First-principles data

At the HSE06 level, K2Ni2C12O12·2H2O [P21/c] shows a calculated least direct gap of 4.37 eV. According to HSE06, as a correction to r²SCAN+rVV10, a (010)-oriented surface of Cd(NO3)(OH)·H2O [Pbca] has an ionisation energy by HSE06 of 8.58 eV and an electron affinity by HSE06 of 3.29 eV. At the r²SCAN for the defects, against the other code's G0W0 band edges level, ferroelectric lithium tantalate shows a p-type doping limit above G0W0's valence-band top of 2.39 eV and a n-type doping limit below G0W0's conduction-band bottom of 0.53 eV. At the r2SCAN level, a (11-21)-oriented surface of Ca3Au2In3 [P-62m] shows an adsorption energy of whole CH4 in r2SCAN of -0.17 eV. According to r2SCAN, orthorhombic palladium disulfide has a density of 4.71 g/cm³, an energy above competing phases of -33 meV/atom and a cohesive energy of 3.68 eV/atom. Measurements on PdS2 (Pbca) find a density of 4.71 g/cm³ (orthorhombic). At the r2SCAN level, NaAgGa2O4 [I-4] shows a density of 5.24 g/cm³, an energy above competing phases of 49 meV/atom and a cohesive energy of 4.32 eV/atom. At the r2SCAN level, the (112) surface of Hf3Be2B4 [C2/m] shows a surface energy of 2.87 J/m2. At the the study of a defect in DD-RSH-CAM (with r²SCAN+rVV10's lattice and size correction) level, sulfur on the indium site in epsilon-indium monoselenide [P-6m2] shows a defect's donor level by DD-RSH-CAM, below the conduction-band bottom of 1.10 eV, a defect's acceptor level by DD-RSH-CAM, above the valence-band top of 0.37 eV and a defect's deepest level by DD-RSH-CAM, from the nearer band edge of 0.37 eV.